Computed values

formula  space group  case  theory  cell volume per atom [Å3/atom]
monoclinic Ge6SSe3Te2  C2/m, #12  at 1.5 GPa  r2SCAN  22.7